HSE06@PBE gives the (100) surface of CsLiBr2 (space group P4/nmm) (10.5 Å film) a valence band maximum below the vacuum level of 6.89 eV. r²SCAN gives a (11-20) slab of AsP (about 9 Å thick) a valence band maximum below the vacuum level of 5.11 eV.